Task: estimate the Boltzmann equation in PET-OMat, on a structure that the potential relaxed and DFT didn't result for AgZnAuSiTe₄ (No. 82) (temperature: 300).
Answer: avg. phonon linewidth/frequency (300 K, BTE, ML potential) 9.56 %

Q: What does DFT-r2SCAN give for Fe6Ge16Si3 (R-3m)?
A: The average volume per atom is 19 Å³/atom.

Q: What does DFT-HSE06 give for ScAsTe (No. 62)?
A: The theoretical band gap is 0.5 eV.

Task: estimate the DFT-r2SCAN result for Na₂LiTaNb₂O₆ (No. 63).
Answer: average volume per atom 10 Å³/atom